Calculated properties

rutile HfO2(001) surface (No. 136), slab thickness = 6.4 Å | GGA-PBE | EA 2.31 eV [measured: HfO2 (phase not stated): electron affinity 2.7 eV]
aluminum oxide (Al2O3) (No. 160), (11-20) face, slab thickness = 9.0 Å | SCAN | EA 2.94 eV [measured: Al2O3 (amorphous): electron affinity 3 eV]
La2Si3N4O3(100) surface (No. 113), slab thickness = 11.7 Å | r²SCAN | EA 1.88 eV
tin oxide (SnO2) (No. 152), (0001) face, slab thickness = 8.5 Å | GGA-PBE | EA 5.73 eV [measured: SnO2 (P42/mnm): electron affinity 4.9 eV]